C9H5N [P-1] by rVV10 (remark: doubtful) -> hole effective mass m_h* harmonically averaged over directions 2.944 m0